gaseous Te(SH), name: (sulfanyl)tellurium by binary-encounter-Bethe (BEB) theory on G0W0 levels//ωB97X-D3(BJ) (remark: this method missed its lab check) -> peak electron-impact total ionization cross section (TICS) 10.2 Å²
an N dangling bond (backed by two Ga and one Al) with added F near the interface of SiO2 on the polar faces of Al0.25Ga0.75N, 1.1 Å into the Al0.25Ga0.75N from interface 2, the N face, (000-1), of Al0.25Ga0.75N against SiO2 by HISS (remark: one site in one model; a lower structure may be missing; the passivant doesn't stay bonded at the defect; the defect moves or rebonds away from this site; the same calculation in HSE06 missed its lab check) -> Fermi level position above the Al0.25Ga0.75N VBM where the stable charge state changes between 0 and -1 2.43 eV, Fermi level position above the Al0.25Ga0.75N VBM where the stable charge state changes between -1 and -2 2.79 eV
OH-terminated amorphous HfO2 (6.7 OH nm⁻²), C atom (bonded to O and 3 C) of intact adsorbed tBuOH, coverage 0.84 per nm² by r²SCAN ΔSCF on r²SCAN+rVV10 geometries (remark: not checked against measurements; one small patch, and a learned potential made the glass) -> core-level C 1s binding-energy shift (relative to C bonded to O and 3 C in gaseous tBuOH) -0.32 eV, initial-state part of the C 1s shift (relative to C bonded to O and 3 C in gaseous tBuOH) 0.84 eV, final-state (screening) part of the C 1s shift (relative to C bonded to O and 3 C in gaseous tBuOH) -1.16 eV
V_O–Cl complex near the a-Al2O3/a-SiO2 interface, 0.6 Å into the amorphous Al2O3 from interface 1 by HSE06 (remark: one site in one model; not checked against measurements) -> detachment energy of chlorine as a free atom, with the charge state staying at +1 4.15 eV, energy required to remove the Cl atom to a free atom, with the Fermi level at midgap of amorphous Al2O3 3.45 eV
ordered Ga0.75Al0.25P (space group P-43m, No. 215), La incorporated on the Al sublattice, an ordered alloy, in the growth that favours it most, with chemical potentials relative to the elements of -2.62 eV for La and -0.49 eV for Al by r²SCAN with HSE06 band edges (remark: not converged with the cell's size; not checked against measurements) -> formation energy E_f of the defect with charge +1 for a Fermi level at the top of the valence band 2.97 eV, formation energy E_f of the defect with charge 0 for a Fermi level at the top of the valence band 3.17 eV, defect formation energy at mid-gap 3.17 eV
bulk crystalline ZrF4 (space group C2/c), etch reaction ZrF4(s) + 2 CH3COOH(g) → ZrF2(CH3COO)2(g) + 2 HF(g) by r²SCAN+rVV10 -> overall reaction energy per atom removed 2.76 eV
elemental silicon-I, interstitial Cr paired with a substitutional Au impurity, charge +1, spin 1, about C3v symmetry, nucleus: Si with 4 Si at 2.36 Å, 6.1 Å from the atom with the most spin, mean of 6 alike by r²SCAN on HSE06 geometries (remark: may be spin-contaminated) -> spin density integrated over the atom's Voronoi cell -0.024 electrons
hexagonal La2O3 (space group P-3m1), Ge on La's site next to Si on La's site, charge +1, spin 1/2, about C1 symmetry, nucleus: Si with 4 O at 1.64 to 1.67 Å and 2 La at 3.24 to 3.25 Å, part of the defect, 3.73 Å from the atom with the most spin by r²SCAN on HSE06 geometries (remark: this charge is never the stable one; the isotropic part lacks core polarization) -> isotropic ²⁹Si hyperfine parameter A_iso -0.36 MHz, ²⁹Si dipolar hyperfine coupling T (A∥ = a_iso + 2T) -0.37 MHz
Mg_4 cluster on α-cristobalite SiO2(101) (2.4 OSiMe3/nm², 2.4 OH/nm²), lowest form found, unreacted with the surface by HSE06+D3(BJ)//r²SCAN+rVV10 (remark: the same calculation in r2SCAN+rVV10 missed its lab check; an atom lies within the surface; includes the cost of raising sunken adatoms to the surface) -> average adatom–adatom binding energy per atom of the cluster, isolated-adatom reference (positive = attractive) 0.04 eV
amorphous mixed oxide of indium, gallium and zinc in the atomic proportions 3:1:1, O atom (neighbours Zn at 1.91 Å (which has 4 O), Zn at 2.04 Å (5 O), In at 2.11 Å (5 O), In at 2.24 Å (6 O)), defect-free, quenched sample 8 by r2SCAN (remark: not checked against measurements; a learned potential made the glass) -> ΔE_B(O 1s, initial state) with respect to the pristine-film O average -0.31 eV
outward migration of atomic chlorine at the aluminum-terminated (110) surface of Al3Ti, 1.4 Cl atoms/nm², from its most stable site 2.15 to 5 Å deep to that on the surface by BEEF-vdW on rescaled rev-vdW-DF2 geometries (remark: not checked against measurements; metastable, as a structure with a displaced host atom lies over 1 eV lower; the saddle leads to a state with a displaced host atom; not the effective barrier, as the route passes a lower minimum that would trap the atom) -> saddle-point energy relative to the initial site, ZPE not included 0.02 eV
reaction Co(iPr-amd)2(g) + 2 SiHCl3(g) → CoSi(s) + 2 CH3CH(CH3)NC(CH3)NC(CH3)CH3(g) + SiCl4(g) + H2(g) + 2 HCl(g), iPr-amd: N,N'-diisopropylacetamidinate by RPBE//rev-vdW-DF2 (remark: this method missed its lab check, putting depositions too far uphill) -> ΔE_rxn (electronic) 0.61 eV, reaction Gibbs energy at 200 °C with all gaseous species at partial pressures of 1 bar -1.89 eV, reaction Gibbs energy at 300 °C with all gaseous species at partial pressures of 1 bar -2.34 eV, reaction Gibbs energy at 400 °C with all gaseous species at partial pressures of 1 bar -2.79 eV
Cu (copper) (space group Fm-3m, No. 225), interstitial C paired with V substituting for Cu, 108-site supercell, 4.06 Å apart, sharing 1 host neighbour, C beside 6 Cu by r2SCAN (remark: not checked against measurements) -> binding energy of the complex (positive if association is favoured) 0.007 eV
the reaction RuCp2* → Ru(Cp)* + (Cp)* on Ru(10-15) precovered with 8.9 NH per nm², 1.69 nm² cell by rev-vdW-DF2 (remark: this method missed its lab check on clean surfaces' barriers; it binds differently on the clean surface) -> transition-state energy relative to that on the clean surface, both referenced to the gas phase 3.86 eV
breaking of the Si-N bond by F⁻(aq) in silicon nitride modeled as the cluster Si(NH2)2(OH)-NHSiH3, 2 further explicit waters, etchant at 1 mol/L, associative path by ωB97M-V/C-PCM//B3LYP-D4 (remark: this method missed its lab check; in ωB97M-V/SMD it lies below a neighboring minimum, so is no barrier from that side) -> TS3 free energy vs. free reactants (H transfer with Si-N bond rupture, 25 °C) 69.7 kJ mol⁻¹
zinc-blende gallium monoarsenide, Cr incorporated on the Ga sublattice, charge 0, spin 3/2, about C3v symmetry, nucleus: Ga with 4 As at 2.44 to 2.45 Å, 4.1 Å from the atom with the most spin, mean of 3 alike by DD-PBE0 on HSE06 geometries -> spin density integrated over the atom's Voronoi cell 0.019 electrons
bare Au(111) substrate, ordered monolayer of the thiol C11H24OS (R-SH → RS* + ½ H2, R = 11-hydroxyundecyl), 5.49 molecules per nm², 2 per cell by r²SCAN+rVV10 on rev-vdW-DF2 geometries (remark: not checked against measurements; without the herringbone reconstruction) -> work function of the surface without the monolayer 5.28 eV
monoclinic zirconium(IV) oxide, Cl incorporated on the O sublattice paired with Al incorporated on the Zr sublattice, charge -1, spin 1/2, on the O site with 3 Zr at a mean 2.09 Å, about C1 symmetry, nucleus: Cl with 1 Al at 2.33 Å and 2 Zr at 2.52 to 2.53 Å, part of the defect, 2.52 Å from the atom with the most spin by r²SCAN on HSE06 geometries (remark: the isotropic part lacks core polarization; in a test radical the isotropic part was over 25% off the all-electron value) -> Fermi contact term for ³⁵Cl 0.07 MHz, b(³⁵Cl) (with A∥ = a + 2b) 0.54 MHz
amorphous mixed oxide of indium, gallium and zinc in the atomic proportions 4:1:1, Ga atom (bonded to 4 O; 3.06 Å from the defect) at interstitial H (charge -1; as a hydroxyl; nearest metals In at 2.6 Å, In at 2.6 Å, In at 2.7 Å, Ga at 3.1 Å and In at 3.1 Å) by r2SCAN (remark: such values missed their lab check; a learned potential made the glass; metals trap two of the electrons, and in HSE06 such forms are almost never as stable as charge +1; includes a lasting rearrangement of the glass) -> nuclear quadrupole coupling constant C_Q of ⁷¹Ga 11.4 MHz, quadrupolar asymmetry parameter η_Q 0.40
wurtzite AlN (space group P63mc), Ge on Al's site next to Mg on Al's site, charge +1, spin 1/2, about Cs symmetry, nucleus: Al with 4 N at 1.87 to 1.91 Å, 1.91 Å from the atom with the most spin by HSE06 -> ²⁷Al C_Q 5.66 MHz, electric field gradient asymmetry parameter 0.17, spin density integrated over the atom's Voronoi cell -0.003 electrons, s-orbital spin population in the atom's PAW sphere -0.003 electrons, net p-electron spin within the atom's projector augmented-wave sphere -0.005 electrons, d-orbital spin population in the atom's PAW sphere 0.004 electrons
a-HfAl2O5, reaction Al-O + H2 → Al-H + H-O of one molecule with one Al-O bond, at one 1.66 Å bond picked for a low transition state, with the attacked Al bonded to 4 O, and the leaving O to 2 Al at an angle of 139° to the bond, at the transition state by r²SCAN+rVV10 (remark: a learned potential made the glass; other bonds change too; the attacked bond doesn't fully break) -> imaginary frequency ω_i of the unstable mode in an otherwise rigid glass 446 cm^-1, distance of the departing oxygen atom from the attacked aluminum atom 1.75 Å, interatomic distance from the attacked Al center to the attacking H of the reacting molecule 2.26 Å, distance between the attacking H of the molecule and the transferred H 1.67 Å, r(leaving O···transferred H) 0.99 Å
the aqueous conversion of [TiO(C5H7O2)2(H2O)] (octahedral, singlet, ligand bound by 4 carbonyl O) to [TiO(C5H7O2)2] (square pyramidal, singlet, ligand bound by 4 carbonyl O), balanced by liquid water; ligand, in any protonation state: acetylacetonate by ωB97M-V/SMD//B3LYP-D4 with 12 explicit outer waters and a learned potential's vibrations (remark: not checked against measurements; unsure by about 10 kJ/mol) -> Gibbs energy change under standard-state conditions at 25 °C 11.0 kJ mol⁻¹
first intermediate (IM1) in the aqueous reaction of the OH⁻ ion with Si(NH2)3-NH2 (silicon nitride cluster model, Si-N cleavage), 6 further explicit waters, etchant at 1 mol/L, associative path; at this point: adduct by ωB97M-V/SMD//B3LYP-D4 -> bond order (Wiberg) of the Si–N linkage to the departing fragment 0.60, intrinsic atomic orbital partial charge on the central silicon atom 1.69 e, IAO partial charge of the leaving nitrogen atom -1.00 e, Wiberg bond index of the newly formed Si–O bond 0.47
zinc and silicon co-doped zinc blende Al0.75Sc0.25N, 4.17 at.% Zn and 4.17 at.% Si on the cation sublattice, stress-free, one quasi-random Al32Sc12Si2Zn2N48 cell by PBEsol (remark: not checked against measurements) -> total energy difference with respect to the wurtzite phase 94.7 meV per formula unit
HfSiO4 (hafnium(IV) silicate) (space group I41/amd, No. 141), Sc incorporated on the Hf sublattice, charge -1, atom: Si with 4 O at 1.61 to 1.63 Å, 3.0 Å from the defect by r²SCAN ΔSCF (remark: such values missed their lab check; the frozen core may make Si's shifts 10 to 20% too large) -> binding-energy shift of the Si 2p photoemission peak from its position in the defect-free material -0.49 eV, initial-state contribution to the Si 2p core-level shift relative to the perfect crystal -0.49 eV, final-state term of the Si 2p CLS (referenced to the defect-free bulk) 0.00 eV
iridium(111) carrying a quarter monolayer of oxygen in fcc hollows, (2×2), band of the skeletal bend at CH bonded to two C and Ru (mixed with the bend of CH bonded to two C and Ru; skeletal bend at Ru bonded to 10 C; the higher in wavenumber of 2 such; one mode per cell) at the reacting site after the step RuCp2 → C10H9Ru* + H* (RuCp2 dissociates at a C-H bond of a ring), 1.0 nm² cell by r²SCAN+rVV10 (remark: not checked against measurements; the product may have lower forms) -> per-cell infrared absorption intensity for light polarized normal to the surface 0.0 km/mol
InAl3P4 (space group P-43m), Co on Al's site, an ordered alloy, in the growth that favours it most, with chemical potentials relative to the elements of -0.53 eV for Co and -0.98 eV for Al by r²SCAN with HSE06 band edges (remark: not checked against measurements) -> formation energy E_f of the defect with charge +2 for a Fermi level at the top of the valence band 1.64 eV, formation energy E_f of the defect with charge +1 for a Fermi level at the top of the valence band 1.56 eV, formation energy E_f of the defect with charge 0 for a Fermi level at the top of the valence band 2.00 eV, formation energy E_f of the defect with charge -1 for a Fermi level at the top of the valence band 2.74 eV, formation energy E_f of the defect with charge -2 for a Fermi level at the top of the valence band 5.21 eV, defect formation energy at mid-gap 1.54 eV
amorphous Al2O3 with 7.2 F per nm², C atom (bonded to 3 H and Al; one of 2 alike) of intact adsorbed AlMe2(OiPr), coverage 0.90 per nm² by HSE06 ΔSCF on r²SCAN+rVV10 geometries (remark: not checked against measurements; one small patch, and a learned potential made the glass; the surface is metastable, as it has a lower form; a bond of the surface opens) -> chemical shift of the carbon 1s binding energy relative to carbon bound to 3 H and Al in dimethylaluminium isopropoxide vapour -0.45 eV
InGaZnO4 (indium gallium zinc oxide), oxygen recoil atom, layered, Ga/Zn-ordered structure, axes b < a < c, bonded to 2 Ga and 2 Zn, 182-atom cell at 0 K, kicked along [0.54 1 0.46], 52° from pointing at a bonded neighbour, on a line that passes 1.1 Å from the In atom 4.6 Å ahead, one trajectory after a recoil of 14.3 eV by r²SCAN molecular dynamics -> number of surviving Ga vacancies 0.00, number of surviving In vacancies 0.00, number of surviving O vacancies 1, number of surviving Zn vacancies 0.00, number of surviving interstitials, off-site atoms and antisites 2, N_repl (same-species replacements) 0.00
the reaction 6 AlH3(N(CH3)3)(g) + RuO4(g) → RuAl6(s) + 6 N(CH3)3(g) + 5 H2(g) + 4 H2O(g) by CCSD(T) with measured sublimation enthalpies and rev-vdW-DF2's formation energy of the solid -> enthalpy change of the reaction at 298 K -9.52 eV
a 4-atom Ti cluster on bare rutile TiO2(110), lowest form found, unreacted with the surface by r²SCAN+rVV10 (remark: this method missed its lab check; the intact adatom is only metastable; a larger cell may hold a lower, longer shape; rests on an intact structure that is metastable against reacting with the surface; its magnetic state differs between methods; depends on the slab's thickness) -> average adatom–adatom binding energy per atom of the cluster, isolated-adatom reference (positive = attractive) -0.29 eV, energy to remove one atom from the cluster as an isolated adatom -0.08 eV
adsorbate-free Pt(111), Al atom (bonded to 9 Pt of the surface) of the adsorbed product of the step AlMe2* → AlMe* + Me* (earlier: AlMe3 monomer dissociates at its bond to Me), coverage 0.94 per nm² by r²SCAN ΔSCF on r²SCAN+rVV10 geometries (remark: not checked against measurements; one Me had left the Al atom beforehand, which the equation doesn't show; the program warned about the relaxation's electronic state; the product may have lower forms) -> core-level Al 2p3/2 binding-energy shift (relative to Al bonded to 3 C in gaseous AlMe3, after adding the adsorbate-free surface's work function) -0.81 eV, initial-state part of the Al 2p3/2 shift (relative to Al bonded to 3 C in gaseous AlMe3, after adding the adsorbate-free surface's work function) 2.49 eV, final-state (screening) part of the Al 2p3/2 shift (relative to Al bonded to 3 C in gaseous AlMe3, after adding the adsorbate-free surface's work function) -3.30 eV